## stannite CCdTS (space group I-42m, tetragonal), at a pressure of 1.5 GPa
DFT-LDA results
remark: doubtful: the gap is so narrow that the bands may be crossed or inverted
calculated band gap: 0.0 eV
experimental value: Cu2CdSnS4 (tetragonal, I-42m) at ambient pressure: band gap = 1.39 eV

## CCuNSe (space group P6$_{3}$mc, hexagonal)
r2SCAN+D3(BJ) results
calculated band gap: 2.1 eV

## Au$_{2}$BiGe$_{2}$Sb (space group Pm, monoclinic), ε = +1% along [001], all other strain components zero
WC results
calculated band gap: 0.0 eV

## Zr-Ir-Ga compound ZrIr$_{2}$Ga (space group I4/mmm, tetragonal)
HSE06 hybrid DFT results
calculated band gap: 0.0 eV